Sn on Si's site near the interface of SiO2 on Si0.75Ge0.25(001) strained to Si (at a depth of 1.1 Å in amorphous SiO₂ from interface 1, 4-fold coordinated by O) was studied in DFT-HSE06 (remark: one site in one model; this method missed its lab check), where its effective U for charge state -1 equals -1.23 eV. gaseous Ni(O2CH)2 (name: bis(formato)nickel) was studied in binary-encounter-Bethe (BEB) theory on Hartree-Fock orbitals with an ωB97M-V threshold (remark: not checked against measurements; a ground state's spin is unsure), where its electron collisional ionisation rate coefficient in a Maxwellian plasma with kT_e = 2 eV equals 6.7e-17 m³/s, its electron collisional ionisation rate coefficient in a Maxwellian plasma with kT_e = 3 eV equals 8.2e-16 m³/s and its electron collisional ionisation rate coefficient in a Maxwellian plasma with kT_e = 5 eV equals 7.5e-15 m³/s. Within DFT (LDA), a 6-layer WS₂ polytype stacked AbA CaC BcB CaC AbA BcB (anion sites in capitals, lettered from the bottom) (sites labeled bottom to top, uppercase for anions and lowercase for cations) (remark: not checked against measurements; the LDA lacks long-range dispersion) is found to have an Eb per interface of 12.09 meV/Å². Fe on Si's site in 3C-SiC (F-43m) (3C polytype, charge +1, spin 1/2, about D2d symmetry, nucleus: C with 1 Fe at 1.89 Å and 3 Si at 1.91 to 1.92 Å, 1.89 Å from the atom with the most spin, mean of 4 alike) was studied in DD-PBE0 on HSE06 geometries (remark: the ground state is unsure; may be spin-contaminated), where its isotropic ¹³C hyperfine coupling constant equals -25.3 MHz, its ¹³C anisotropic hyperfine parameter b (A∥ = a + 2b) equals -5.93 MHz and its ∫(ρ↑ − ρ↓) dV over the atom's Voronoi cell equals -0.077 electrons. Within transition-state theory on r2SCAN+rVV10, one HCl molecule in GeS₂ (amorphous) (at the bottleneck of one simulation cell, centered 2.34 Å from the nearest atom of the unperturbed glass, shortest guest–host contact H···S 2.69 Å) (remark: not checked against measurements; a learned potential made the glass; for the intact gas, which may also react with the glass; the top is approximate, as no saddle converged; uncertain by an order of magnitude or more; a real film may be far more permeable) is found to have a base-10 logarithm of the gas permeability of that cell in mol/(m·s·Pa) at 200 °C in the dilute limit of -19.5 and a base-10 logarithm of the gas permeability of that cell in mol/(m·s·Pa) at 400 °C in the dilute limit of -18.1. Within r2SCAN+rVV10, the band of the C-C stretch of CH bonded to two C and Ru (mixed with the bend of CH bonded to two C and Ru; the higher in wavenumber of 2 such; 2 modes per cell) at the reacting site after the step RuCp2 → Ru(C5H5)* + C5H5* on bare Ta(110) (1.2 nm² cell) (remark: such values missed their lab check in r2SCAN+rVV10; the product may have lower forms) is found to have an ω_harm (lowest mode of the band) of 1363 cm^-1 and a ν̃_harm of the band's highest-wavenumber component of 1367 cm^-1. An O atom (neighbours In at 2.04 Å (which has 5 O), In at 2.05 Å (6 O), In at 2.16 Å (5 O)) in amorphous In-Ga mixed oxide with a molar In-to-Ga ratio of 1:1 (undefected host, quenched structure no. 6, broadening width 1 eV, energies corrected to reproduce the experimental peak in ZnO) was studied in LAK with a full core hole on r2SCAN geometries (remark: such values missed their lab check; a learned potential made the glass), where its onset energy of the oxygen K-edge NEXAFS spectrum at the 0.25 Mb level equals 531.30 eV, its O K-edge XAS centroid (528–548 eV) equals 538.63 eV, its oxygen K-edge absorption peak energy (1st of 5 peaks) equals 532.9 eV, its O K-edge absorption peak energy (2nd of 5 peaks) equals 535.0 eV, its energy of the 3rd of 5 absorption maxima at the oxygen K edge equals 537.0 eV and its O K-edge XAS peak position (4th of 5 peaks) equals 540.5 eV. Within r2SCAN ΔSCF on HSE06 geometries, an O atom (bonded to 2 Si at 1.64 to 1.65 Å with an angle of 133°; 1.5 Å from the defect's centre; 0.9 Å into the amorphous SiO2 from the interface at the Si face (0001) of 4H-SiC) at an O vacancy with added H (charge -1; 1.6 Å into the amorphous SiO2 from the interface at the Si face (0001) of 4H-SiC) in a stack of nitrided SiO₂ on the (0001) and (000-1) faces of 4H-SiC (remark: atoms' shifts narrowly missed their lab check; one small model of the interface; a lower structure may be missing) is found to have an EB − ⟨EB⟩ for O 1s (average taken inside the amorphous SiO₂ without the defect) of -1.29 eV. the aqueous oxidation of the Ge-Ge bond of Ge(OGeH3)3-GeH3 (a cluster model of germanium under its native oxide) by H2O2 (multistep oxidation in 1 M etchant with 3 extra explicit solvent waters) was studied in PBE0-D3(BJ)/SMD//B3LYP-D4 (remark: this method missed its lab check), where its Gibbs free energy of the reactant complex relative to the separated reactants at 25 °C equals 13.0 kJ mol⁻¹, its Gibbs free energy change for forming the intermediate adduct from the separated reactants at 25 °C equals 79.4 kJ mol⁻¹, its ΔG‡ of TS2 for Ge–O formation with Ge–Ge cleavage, O–O cleavage and H transfer at 25 °C, measured from the separated reactants equals 108.9 kJ mol⁻¹ and its relative Gibbs energy of the post-reaction complex (25 °C, separated reactants as zero) equals -342.2 kJ mol⁻¹. the reaction 1/2 [Al(CH3)2Cl]2(g) + 1/4 [CuCl]4(g) → Cu(s) + Al(CH3)Cl2(g) + CH3(g) was studied in ωB97M-V with measured sublimation enthalpies (remark: this method missed its lab check), where its heat of reaction at 298 K (ΔH) equals 1.41 eV. The tin-vacancy pair (Sn_Ga–V_O) in beta-Ga₂O₃ (No. 12) (4 O around the Ga site (mean 1.84 Å) and 3 Ga around the O site (mean 1.91 Å), M = 1 μ_B for charge +2, 0 μ_B for charge +1, charge +2 in its metastable form) was studied in r2SCAN + one-dimensional multiphonon theory with HSE06 coupling (remark: one charge is never the lowest (negative U); the pair isn't bound at some charges; other routes probably dominate; such values missed their lab check badly, and real capture can be far faster), where its direct non-radiative multiphonon capture cross-section for electrons at 300 K, defect initially in charge state +2 equals 1.3e-20 cm². The nitrogen-niobium pair (N_O–Nb_Hf) in monoclinic HfO₂ (charge +1, spin 1/2, on the O site with 3 Hf at a mean 2.08 Å, about C1 symmetry, nucleus: Hf with 6 O at 2.04 to 2.24 Å and 1 N at 2.17 Å, 2.17 Å from the atom with the most spin) was studied in PBEsol on HSE06 geometries (remark: hardly checked against measurements for such a metal; this charge is never the stable one; the isotropic part lacks core polarization), where its A_iso(¹⁷⁷Hf) equals -14.6 MHz and its ¹⁷⁷Hf anisotropic hyperfine parameter b (A∥ = a + 2b) equals 0.91 MHz. aqueous [VO(H3SiO4)2(H2O)3]⁺ (octahedral, singlet, ligand bound by 2 O, protonated at O ×6; ligand, in any protonation state: silicate) was studied in ωB97M-V/SMD//B3LYP-D4 with 12 explicit outer waters, where its total IAO charge on the outer water molecules equals 0.59 e. perovskite BaTiO3 with 6 Pb for Ba in 8 formula units (one quasi-random cell, stress-free, space group P4mm, pseudocubic axes a ≤ b ≤ c) was studied in DFT-PBEsol (remark: the same calculation in PBEsol on the r2SCAN+rVV10 structure missed its lab check), where its ε∞ along a equals 7.06, its high-frequency dielectric constant along b equals 7.06 and its cc component of the high-frequency dielectric tensor ε∞ equals 6.43. An In atom (bonded to 5 O; 3.40 Å from the defect) at an O vacancy with one H 2.3 Å away (charge -1; as H on metal; the missing O was bonded to 3 In; the metals nearest to the vacant site are In at 1.5 Å, In at 1.9 Å, In at 2.3 Å, In at 3.1 Å and In at 3.5 Å) in amorphous phase of In-Ga-Zn-O with 10:1:1 cation stoichiometry was studied in DFT-r2SCAN (remark: not checked against measurements; a learned potential made the glass; it may ionize in a larger cell; metals trap two of the electrons, and in HSE06 such forms are almost never as stable as charge +1; without the cell's charged background, about 0.2 eV higher per unit of positive charge; with the core hole its sign may differ), where its initial-state In 1s binding energy relative to the average for indium in the defect-free film equals -0.09 eV and its In 1s binding energy shift in the initial-state approximation, relative to the same atom without the defect equals -0.09 eV. Within DFT-r2SCAN, an O vacancy near the interface of Al-doped HfO₂/SiO₂ on Si(001) (0.2 Å into the amorphous HfO2 from interface 3, the second interface of SiO2 with HfO2, total charge 0, reaction: the O vacancy + H2 → 2 H on its cations) (remark: one path at one site in one model; may include a change elsewhere in the stack; not checked against measurements) is found to have an Ea (forward) of 0.34 eV, an activation energy of the reverse reaction of 0.35 eV and an energy of reaction (final minus initial state) of -0.01 eV. Within DFT-r2SCAN, cleavage through a sheet of interstitial F in the (100) plane of cubic Mo (No. 229) (F at the cleaved surface after relaxation, F areal density 2.52 nm⁻², i.e. 1 per 4 in-plane primitive cells, uncharged cell, interlayer spacing 1.58 Å at the cut) (remark: r2SCAN probably overstates the clean faces' magnetism) is found to have a work function (of the face with F) of 4.41 eV. Within DFT-HSE06, interstitial O near the interface of SiO2 on Si3N4 (1.5 Å into the amorphous Si3N4 from interface 2, bonded to 3 Si at charge +2, bonded to 2 Si at charge -2) (remark: one site in one model; the defect moves or rebonds away from this site; this method missed its lab check) is found to have a 14N isotropic hyperfine interaction at the main spin-bearing atom, charge state +1 of 38.9 MHz. Within CCSD(T)//ωB97X-D3(BJ), the gas-phase dissociative ionization e⁻ + Si(CH2SiMe3)Cl3 → SiCl3⁺ + CH2SiMe3 + 2 e⁻ (remark: not checked against measurements) is found to have a thermochemical reaction threshold ΔE(0 K) of 11.93 eV. Within r2SCAN with HSE06 band edges, substitutional gold on the bismuth site (Au_Bi) in orthorhombic SrBi₂Ta₂O₉ (No. 36) (remark: spin-orbit coupling matters here, and is left out; less sure for a partly filled d or f shell; the carriers may be the host's own; a charge may not be stable; the host's gap is unsure) is found to have a trap level Et − Ev (3+/0) of 0.88 eV and a trap depth Ec − Et (3+/0) of 2.88 eV. Within r2SCAN+rVV10, 2H-MoS₂:Cl (P63/mmc, 6.25% S-site substitution, [Cl] = 2.3×10²¹ cm⁻³) (bulk layered host, neutral dopants in periodic supercell geometry, lattice parameters held at undoped r2SCAN+rVV10 values, site sym. 3m) (remark: not checked against measurements; another form is close in energy, and other methods may prefer it) is found to have a mean radius R1 of the first coordination shell of Cl of 2.526 angstrom, a magnitude of the Cl off-centring from the lattice site of 0.13 angstrom and a mean nearest-neighbour distance at the substitution site in the pristine host of 2.405 angstrom. An O vacancy (charge 0; 3.1 Å into the amorphous SiO2 from the interface; nearest its centre are Si at 1.3 Å, Si at 1.4 Å and O at 2.3 Å) in a stack of amorphous Al2O3 on amorphous SiO2 was studied in PBEsol on HSE06 geometries (remark: atoms' shifts narrowly missed their lab check; one small model of the interface), where its Si 2p ΔBE due to the defect (initial state, single atom, r = 1.3 Å from the defect centre) equals -0.09 eV, its Si 2p ΔBE due to the defect (initial state, single atom, r = 1.4 Å from the defect centre) equals -0.16 eV, its O 1s ΔBE due to the defect (initial state, single atom, r = 2.3 Å from the defect centre) equals 0.07 eV, its defect-induced initial-state O 1s binding-energy shift for one atom 2.4 Å from the defect center (lower-valued of 2 site types at that distance) equals 0.01 eV, its defect-induced O 1s XPS binding energy shift in the initial-state approximation, averaged over the 2 atoms forming the higher-valued of 2 sets located 2.4 Å from the center of the defect equals 0.11 eV and its O 1s ΔBE due to the defect (initial state, single atom, r = 2.6 Å from the defect centre) equals 0.00 eV. outward migration of atomic oxygen at the silicon-terminated (021) surface of ZrSi₂ (axes c < a < b, weakest-bound atom of a 9.8 O atoms/nm² adlayer (6 per cell), others kept on the surface, from its most stable site 2.58–5.16 Å deep to its most stable site within 2.58 Å below the surface) was studied in r2SCAN+rVV10 + harmonic transition-state theory on rescaled rev-vdW-DF2 geometries and vibrations (remark: not checked against measurements), where its log₁₀ k (T = 200 °C, k in s⁻¹) equals 0.8, its log₁₀ k (T = 300 °C, k in s⁻¹) equals 3.0 and its log₁₀ k (T = 400 °C, k in s⁻¹) equals 4.5. gaseous ZnFI (name: fluoroiodozinc) was studied in G0W0@ωB97X-D3(BJ)//ωB97X-D3(BJ), where its ionization energy of occupied level 1, counted from the highest, degenerate levels grouped equals 10.5 eV. Within DFT-r2SCAN, the magnesium-magnesium pair (Mg_B–Mg_B) in hexagonal BN (using measured cell parameters, net charge 0) (remark: such values missed their lab check, which had only other elements) is found to have an initial-state ΔBE(B 1s) vs. defect-free crystal (single atom at r = 3.7 Å from defect center) of 0.73 eV. bond scission in adsorbed SiBr₂Cl yielding SiBrCl* + Br* on the Si/Ti-terminated (131) plane of the C54 polymorph of TiSi₂ (Miller indices for a < b < c) was studied in r2SCAN+rVV10//rev-vdW-DF2 (remark: the same calculation in rev-vdW-DF2 missed its lab check; the saddle is mainly another motion than the bond's breaking; further bonds break past the saddle), where its Ea from the adsorbed reactant equals 0.45 eV. a (001)-oriented SrZrO₃/BaZrO₃ perovskite superlattice (1/1 cation-plane stacking, stress-free, P21/m, pseudocubic a ≤ b) was studied in DFT (LDA) (remark: not checked against measurements), where its a-axis length equals 4.088 angstrom, its cell length b equals 4.115 angstrom, its c lattice parameter equals 4.106 angstrom, its V_cell/Z equals 69.08 Å^3, its mean interoctahedral B–X–B bond angle equals 161.1 ° and its maximum deviation of the cell angles from 90° equals 0.2 °. An O atom (bonded to 1 H at 0.97 Å and 2 Hf at 2.18 to 2.25 Å; bonded to the added H; 1.1 Å into the amorphous HfO2 from the interface) at an O vacancy with added 2 H (charge +4; 0.3 Å into the amorphous In3GaZn2O8 from the interface) in a stack of a-HfO₂/a-In₃GaZn₂O₈ stack was studied in DFT-HSE06 (remark: one small model of the interface; includes a wider rearrangement of the stack; the passivant doesn't stay bonded at the defect), where its IAO-derived net atomic charge q(O) in the ground state equals -0.82 e. Hf₀.₅Zr₀.₅O₂ in the tetragonal P42/nmc phase with 12.5% scandium and 6.25% tungsten substitution on the cation sublattice (zero stress, one Hf₁₃Zr₁₃Sc₄W₂O₆₄ special quasirandom structure (SQS)) was studied in DFT-PBEsol (remark: not checked against measurements; the tetragonal cell is distorted, and is tetragonal only on average), where its theoretical band-gap energy (counting any defect levels) equals 3.16 eV. Rh_6/CH₃–Si(111) (one CH₃ on each top-layer Si atom) (lowest total energy among the structures sampled, no cluster-surface reaction) was studied in r2SCAN+rVV10 (remark: this method missed its lab check; an atom lies within the surface; the lowest form lies wholly beneath the top layer; the flat form isn't level), where its E/atom above the bulk metal equals 0.15 eV, its average binding energy per atom of the supported cluster, free-atom reference (positive = bound) equals 5.64 eV, its fragmentation energy into adsorbed clusters of 4 and 2 atoms equals 1.52 eV and its fragmentation energy into adsorbed clusters of 3 and 3 atoms equals 1.73 eV. Within DFT-PBEsol, the band of the symmetric C-H stretch of CH3 bonded to Si (3 modes per cell) at the reacting site before the step O-H* + HfCl4 → O-HfCl3* + HCl on α-cristobalite SiO₂(101) with OSi(CH3)3 and OH surface densities of 2.4 and 2.4 nm⁻², respectively (cell area 1.6 nm²) (remark: such values missed their lab check in r2SCAN+rVV10; one of several forms of this termination) is found to have a mean harmonic wavenumber weighted by IR intensity of 2951 cm^-1. Within ωB97M-V/SMD//B3LYP-D4, the oxidation of the In–P bond in the InP cluster model InCl₂(H₂O)-PH₂ by H₂O₂ in aqueous solution (multistep oxidation in 1 M etchant with 3 extra explicit solvent waters) (remark: this method missed its lab check; includes the metal's uptake of water; the metal may hold too few waters) is found to have a TS2 electronic energy relative to separated reactants (In-O bond forming, H transfer) of 18.9 kJ mol⁻¹.